Simulation summary

barium magnesium silicide BaMg₄Si₂ (Cmmm) by r²SCAN+rVV10 => energy of formation -0.28 eV/atom
InGaS2 (Cm) by HSE06 => calculated band gap 2.55 eV